First-principles data

Calculations on BaIn2As2 [P2/m] with r2SCAN+rVV10 yield a Bader partial charge averaged over Ba sites of 1.34 e, a Bader partial charge averaged over In sites of 0.53 e and a Bader partial charge averaged over As sites of -1.19 e.
With r2SCAN+rVV10, we obtain for rhombohedral CaCs<sub>6</sub>Cl<sub>8</sub> [R-3] an average Bader volume of Cs of 37.3 Å^3, an average Bader volume of Ca of 13.2 Å^3 and an average Bader volume of Cl of 35.7 Å^3.
With DFT (r2SCAN), we obtain for orthorhombic Co<sub>6</sub>Mn<sub>5</sub>Ti [Immm] an electronic density of states at the Fermi level N(E<sub>F</sub>) of 0.60 per eV per atom.
Calculations on orthorhombic Ca<sub>4</sub>NH<sub>5</sub> [Immm] with DFT (r2SCAN) yield an average Bader volume of Ca of 14.0 Å^3, an average Bader volume of N of 20.1 Å^3 and an average Bader volume of H of 14.8 Å^3.
Calculations on tetragonal SrRaF<sub>4</sub> [I4<sub>1</sub>/amd] with DFT (r2SCAN) yield an electron density-of-states effective mass of 0.47 mₑ, an effective density of states for electrons at room temperature of 8.1e+18 cm⁻³, a spacing of the two lowest CBs of 0.97 eV, a valence-band hole effective mass of 4.2 mₑ, a m<sub>dh</sub>* of 12 mₑ and an effective DOS N<sub>v</sub> (T = 300 K) of 1e+21 cm⁻³.
Calculations on C8H5NO2 [P-1] with r2SCAN+rVV10 shifted to the HSE06 gap yield a refractive index in the long-wavelength limit of 1.99, a high-frequency dielectric constant ε<sub>∞</sub> of 3.98, a n at 589 nm of 2.17, a long-wavelength refractive-index anisotropy of 0.938, a birefringence at 589 nm of 1.217 and a direct absorption edge (α = 1 μm⁻¹) of 3.19 eV.
Calculations on tetragonal Zn<sub>2</sub>Rh<sub>4</sub>Y<sub>2</sub>B [I4/mmm] with DFT (r2SCAN) yield a calculated energy band gap of 0.0 eV.
With DFT (r2SCAN), we obtain for monoclinic Zn<sub>3</sub>Mg<sub>9</sub>La [C2/m] an elastic stiffness constant C<sub>46</sub> of -0.9 GPa.